Within PBEsol, InAg in P-6m2, #187 is found to have a D(E) averaged from about 0.2 eV below to about 0.2 eV above E_F of 0.283 states/eV per atom and a ⟨v_F⟩ of 11.26 10⁵ m/s. Within LDA, the (010) surface of GdYGe2 in Amm2 (4.3 Å film) (remark: doubtful) is found to have a D(E) averaged from about 0.2 eV below to about 0.2 eV above E_F of 0.744 states/eV per atom and an electron spin polarization in an energy window around E_F of -10.48 %. AlNi(001) surface in Pmmn, #59 (5.1 Å thin film) was studied in PW91, where its D(E) averaged from about 0.2 eV below to about 0.2 eV above E_F equals 0.563 states/eV per atom. The (0001) surface of Ni9Al2Ge in P-3m1 (6.1 Å film) was studied in r2SCAN, where its D(E) averaged from about 0.2 eV below to about 0.2 eV above E_F equals 0.824 states/eV per atom, its electron spin polarization in an energy window around E_F equals -51.03 % and its largest local spin magnetic moment μ_spin equals 0.457 μ_B. Within PBEsol, Ga4In2Au3(10-10) surface in P-3m1, #164 (7.7 Å thin film) is found to have a D(E) averaged from about 0.2 eV below to about 0.2 eV above E_F of 0.445 states/eV per atom. A (100) film of ordered W0.5Mo0.5Si2 (film thickness ca. 8 Å, Miller indices {001} in the underlying tetragonal lattice, Ge substitution at the outermost Si positions) was studied in PBE+SOC, where its D(E) averaged from about 0.2 eV below to about 0.2 eV above E_F equals 0.596 states/eV per atom. A sheet of GeIn2Te4 in R-3m, #166 (1L) was studied in LDA, where its D(E) averaged from about 0.2 eV below to about 0.2 eV above E_F equals 0.232 states/eV per atom. Within r2SCAN, Pd3Co4(100) surface in C2/m, #12 (15.6 Å thin film) is found to have a D(E) averaged from about 0.2 eV below to about 0.2 eV above E_F of 0.816 states/eV per atom, an electron spin polarization in an energy window around E_F of -66.57 % and a largest local spin magnetic moment μ_spin of 2.150 μ_B. Within LDA, a (001) film of Ag (≈12 Å thick, Ag → Au substitution at the outermost Ag sites) is found to have a D(E) averaged from about 0.2 eV below to about 0.2 eV above E_F of 0.257 states/eV per atom. GaNiTi(10-10) surface in P-62m, #189 (11.6 Å thin film) was studied in PBEsol, where its D(E) averaged from about 0.2 eV below to about 0.2 eV above E_F equals 0.870 states/eV per atom. Within PBEsol, L12 Ni3Mn(111) surface (8.1 Å thin film) is found to have a D(E) averaged from about 0.2 eV below to about 0.2 eV above E_F of 1.215 states/eV per atom, an electron spin polarization in an energy window around E_F of -14.23 % and a largest local spin magnetic moment μ_spin of 3.519 μ_B. Within PBE, PdPtFe2(110) surface in P4/mmm, #123 (7.7 Å thin film) is found to have a D(E) averaged from about 0.2 eV below to about 0.2 eV above E_F of 0.995 states/eV per atom, an electron spin polarization in an energy window around E_F of -62.60 % and a largest local spin magnetic moment μ_spin of 3.138 μ_B. Within r2SCAN, BaIn4 in I4/mmm is found to have a D(E) averaged from about 0.2 eV below to about 0.2 eV above E_F of 0.225 states/eV per atom. MoTi3N2(010) surface in Imm2, #44 (8.3 Å thin film) was studied in PBEsol, where its D(E) averaged from about 0.2 eV below to about 0.2 eV above E_F equals 0.867 states/eV per atom. Within PW91, Co2CSe(100) surface in Pmn21, #31 (8.3 Å thin film) is found to have a D(E) averaged from about 0.2 eV below to about 0.2 eV above E_F of 0.531 states/eV per atom. Within PBE, a (001) film of NbC (about 9 Å thick, with Mo for the outermost Nb) is found to have a D(E) averaged from about 0.2 eV below to about 0.2 eV above E_F of 0.688 states/eV per atom. AuZr2(100) surface in I4/mmm, #139 (6.6 Å thin film) was studied in PBE, where its D(E) averaged from about 0.2 eV below to about 0.2 eV above E_F equals 1.214 states/eV per atom. TiGeSi(001) surface in C2/c, #15 (6.5 Å thin film) was studied in RPBE, where its D(E) averaged from about 0.2 eV below to about 0.2 eV above E_F equals 0.978 states/eV per atom. Ag2CoSn in F-43m was studied in PBEsol, where its D(E) averaged from about 0.2 eV below to about 0.2 eV above E_F equals 0.717 states/eV per atom, its ⟨v_F⟩ equals 4.293 10⁵ m/s, its electron spin polarization in an energy window around E_F equals -41.16 % and its largest local spin magnetic moment μ_spin equals 0.899 μ_B. Within r2SCAN, the (10-10) surface of LiAuSn2 in P-3m1 (7.5 Å film) is found to have a D(E) averaged from about 0.2 eV below to about 0.2 eV above E_F of 0.330 states/eV per atom. A (11-20) film of BiSb (≈9 Å thick, Sb → Pb substitution at the outermost Sb sites) was studied in PBEsol, where its D(E) averaged from about 0.2 eV below to about 0.2 eV above E_F equals 0.611 states/eV per atom. Within PBEsol, the (001) surface of Ni2PdSb4 in C2/m (10.6 Å film) is found to have a D(E) averaged from about 0.2 eV below to about 0.2 eV above E_F of 0.566 states/eV per atom. AlNbTiC(11-20) surface in P63mc, #186 (6.2 Å thin film) was studied in PBE, where its D(E) averaged from about 0.2 eV below to about 0.2 eV above E_F equals 0.699 states/eV per atom. When FeP (Pnma) is measured, the ordered moment is 0.46 μB (for Fe, 4.2 K, Fe I site). Within AM05, murashkoite (FeP) (remark: not the ground state) is found to have a D(E) averaged from about 0.2 eV below to about 0.2 eV above E_F of 0.523 states/eV per atom, an electron spin polarization in an energy window around E_F of -40.09 % and a largest local spin magnetic moment μ_spin of 0.340 μ_B. B1 VC(001) surface (4.1 Å thin film) was studied in WC, where its D(E) averaged from about 0.2 eV below to about 0.2 eV above E_F equals 0.495 states/eV per atom. ordered TiGe0.5Si1.5(110) surface in C2221, #20 (6.0 Å thin film) was studied in PBEsol, where its D(E) averaged from about 0.2 eV below to about 0.2 eV above E_F equals 0.785 states/eV per atom. Within r2SCAN, hexagonal close-packed Pb(10-10) surface (14.9 Å thin film) is found to have a D(E) averaged from about 0.2 eV below to about 0.2 eV above E_F of 0.455 states/eV per atom. Within PBEsol, face-centered tetragonal In(001) surface (11.3 Å thin film) is found to have a D(E) averaged from about 0.2 eV below to about 0.2 eV above E_F of 0.547 states/eV per atom. SnIn2 in C2/m, #12 was studied in PBEsol, where its D(E) averaged from about 0.2 eV below to about 0.2 eV above E_F equals 0.502 states/eV per atom and its ⟨v_F⟩ equals 11.66 10⁵ m/s. CoMn(11-20) surface in P-6m2, #187 (7.3 Å thin film) was studied in PBE (remark: doubtful), where its D(E) averaged from about 0.2 eV below to about 0.2 eV above E_F equals 1.297 states/eV per atom, its electron spin polarization in an energy window around E_F equals -10.72 % and its largest local spin magnetic moment μ_spin equals 3.287 μ_B. When Fe (Im-3m) is measured, the ordered moment is 2.2 μB (for Fe, polarized neutron diffraction). Within PW91, bcc Fe in Im-3m, #229 is found to have a D(E) averaged from about 0.2 eV below to about 0.2 eV above E_F of 0.964 states/eV per atom, a ⟨v_F⟩ of 4.037 10⁵ m/s, an electron spin polarization in an energy window around E_F of 46.37 % and a largest local spin magnetic moment μ_spin of 2.212 μ_B. A sheet of TaSnS4 in P2/m (2 layers) was studied in PBE+D3(BJ), where its D(E) averaged from about 0.2 eV below to about 0.2 eV above E_F equals 0.401 states/eV per atom.